- SrGa2Si2O8 feldspar: HSE06 hybrid DFT calculated minimum direct energy gap 5.90 eV
- CsAuTe (Pmma): HSE06 hybrid DFT calculated minimum direct energy gap 1.80 eV, calculated fundamental gap including spin–orbit effects 1.70 eV